Calculated properties

Within DFT-r2SCAN, ε-FeSi (001) (4.4 Å thick) is found to have a work function φ of 4.35 eV.
Within DFT-r2SCAN, PtV2 (001) (space group Fmmm, orthorhombic) (17.6 Å thick) is found to have a density of electronic states g(E) within roughly 0.2 eV on either side of the Fermi level of 1.277 states/eV per atom.
Within WC, VTi3C2P2 (space group P3m1, trigonal) is found to have a density of electronic states g(E) within roughly 0.2 eV on either side of the Fermi level of 0.512 states/eV per atom.
A Sb-for-Se substitution (site 2 of 10) in a sheet of ordered Hf0.6Zr0.2Ti0.2Se2 (1/20 substitution) was studied in r2SCAN+D3(BJ)-ATM (remark: doubtful), where its work function φ equals 5.58 eV.
ordered Ga0.4Al0.6 (10-11) (space group R-3m, rhombohedral) (7.5 Å thick) was studied in DFT-PBEsol, where its surface energy per unit area equals 0.83 J/m2.
Sn2Au2Sr3 (001) (space group C2/m, monoclinic) (15.1 Å thick) was studied in optB88-vdW (remark: doubtful: it includes the strain energy of another functional's geometry), where its surface energy per unit area equals 0.72 J/m2.
A neutral Cu-site vacancy in InCuNi2 (space group I-4m2, tetragonal) (32-atom host supercell, chemical potentials taken from the elemental phases) was studied in SevenNet-0 (machine-learned potential), where its formation enthalpy equals 0.35 eV.
A neutral Ge self-interstitial in ZnAu4Sr2Ge3 (space group P-4m2, tetragonal) (30-atom host supercell) was studied in DFT (LDA), where its density of electronic states g(E) within roughly 0.4 eV on either side of the Fermi level equals 0.357 states/eV per atom.
Within SCAN+rVV10, AlIn2N2P (space group Pm, monoclinic) is found to have a density of electronic states g(E) within roughly 0.4 eV on either side of the Fermi level of 0.049 states/eV per atom.
CuHfGe2 (100) (space group P4/nmm, tetragonal) (3.8 Å thick) was studied in DFT (LDA), where its density of electronic states g(E) within roughly 0.2 eV on either side of the Fermi level equals 0.465 states/eV per atom.
A S-for-O substitution (next to 2 Bi and 1 In) in BiInO4 (space group Cmmm, orthorhombic) (1/16 substitution) was studied in DFT-PBEsol, where its ΔE_sub equals 2.66 eV.
SnGe2 (001) (space group Imma, orthorhombic) (d_slab = 12.0 Å, hydrogen termination) was studied in optB88-vdW, where its CBM depth below vacuum equals 4.43 eV.
Within DFT-r2SCAN, a Li-for-Zn substitution in B2 ZnY (space group Pm-3m, cubic) (1/16 substitution) is found to have a lattice parameter a of 3.574 angstrom, a mean dopant-site bond length (CN = 8) of 3.154 angstrom and a relative change in volume per atom of 0.637 %.
Within DFT (LDA), SnAu2SrSe4 (space group I222, orthorhombic) (remark: doubtful) is found to have a CBM effective mass of 0.36 m_e.
A Hg-for-Al substitution (next to 1 As and 3 Sb) in ordered In0.25Al0.75As0.25Sb0.75 (space group Pm, monoclinic) (1/12 substitution) was studied in DFT-HSE06, where its calculated maximum bandgap in the neighbourhood of the Fermi energy equals 0.658 eV and its calculated HOMO-LUMO energy gap ΔE_HL equals 0.000 eV.
Within HSEsol, Au4Pd4Cr (110) (space group I4/mmm, tetragonal) (11.9 Å thick) (remark: not the ground state) is found to have a net magnetization of 0.44 Bohr magnetons per atom.
A Cu-for-Co substitution in Pt3Co (space group Pm-3m, cubic) (1/8 substitution) was studied in MACE-MPA-0 (machine-learned potential), where its ΔE_sub equals -0.37 eV.
Within DFT-HSE06, Sr3Pd2Sn3 (space group C2/m) is found to have a calculated band gap of 0.00 eV.
A neutral Pd-on-Ag antisite defect in AgPdF4 (space group P21/c, monoclinic) (24-atom host supercell, chemical potentials taken from the elemental phases) was studied in DFT-PBEsol, where its formation enthalpy equals 0.83 eV.
AgBaI3 (space group C2/m, monoclinic) was studied in DFT-r2SCAN, where its hole eff. mass (directional harmonic avg.) equals 0.700 m_e.
AuK2I3Br2 (space group P-1, triclinic) was studied in DFT-PBEsol (remark: doubtful: the gap is so narrow that the bands may be inverted), where its hole eff. mass (directional harmonic avg.) equals 0.116 m_e.
Within r2SCAN+SOC, neutral interstitial H in ZrHf5C3N3 (space group P3m1, trigonal) (36-atom host supercell, chemical potentials taken from the elemental phases) (remark: doubtful: it includes the strain energy of another functional's geometry) is found to have a formation enthalpy of 1.26 eV.
A Cl-for-Te substitution in a sheet of Sc2PTe2 (12.5% Cl doping) was studied in DFT-HSE06, where its work function φ equals 5.76 eV.
La6SbBi5 (space group C2/m) was studied in DFT-PBEsol, where its mean atomic volume equals 34.9 Å³/atom.
Within DFT-PBEsol, A15 Mo (001) (8.1 Å thick) is found to have a surface energy per unit area of 3.12 J/m2. Experimentally, Mo (bcc, Im-3m) has a mean surface energy of 2.2 J/m².
Within HSEsol, ordered Sn0.75Ge0.25O2 (010) (space group Immm, orthorhombic) (9.9 Å thick) is found to have a calculated direct band gap of 2.008 eV.
A (100)-oriented film of AlPt8 (film thickness ~8 Å, {110}-oriented with respect to the parent cubic axes) was studied in DFT-PBEsol, where its lattice parameter a equals 3.896 angstrom, its b-axis lattice constant equals 8.272 angstrom, its mean NN distance equals 2.662 angstrom and its vertical distance between the top and bottom atoms equals 6.745 angstrom.
Within DFT (LDA), Zr2CN (space group P3m1, trigonal) is found to have a density of electronic states g(E) within roughly 0.4 eV on either side of the Fermi level of 0.256 states/eV per atom.
Within DFT-PBEsol, ordered Cs0.75Na0.25Te (010) (space group Immm, orthorhombic) (9.7 Å thick) is found to have a work function φ of 3.49 eV.
A neutral Sn-site vacancy in SnInAg (space group P2/m, monoclinic) (24-atom host supercell, chemical potentials taken from the elemental phases) was studied in PET-MAD-S 1.6 (machine-learned potential), where its formation enthalpy equals 0.42 eV.
Pd14MgSb (space group P4/mmm, tetragonal) was studied in DFT-HSE06, where its density of electronic states g(E) within roughly 0.4 eV on either side of the Fermi level equals 0.697 states/eV per atom.
A neutral Ge interstitial in SrGeN2 (space group P21/c) (32-atom cell, from the pure elements) was studied in WC (remark: doubtful: it includes the strain energy of another functional's geometry), where its formation enthalpy equals 3.84 eV.